At the TM level, MnFe7 (space group Fm-3m) (on the lattice of MnNi7) shows a D(E) averaged from about 0.2 eV below to about 0.2 eV above E_F of 1.149 states/eV per atom, a spin polarization P close to the Fermi level of 16.28 % and a maximum atom-resolved spin moment of 1.129 Bohr magnetons.